Computed values

BaCaSr₂Cd₄ [No. 6] by PET-OMat-S (machine-learned potential) (remark: doubtful: it relaxed to a cell whose proportions differ from the given one's by over 8%) => mixing energy relative to BaSrCd₂ and CaSrCd₂ in the R3m structure 2.275 meV atom⁻¹
BaCa₃Sr₄Cd₈ [No. 160] by HISS (remark: doubtful: it includes the strain energy of another functional's geometry) => mixing energy relative to BaSrCd₂ and CaSrCd₂ in the R3m structure -1.583 meV atom⁻¹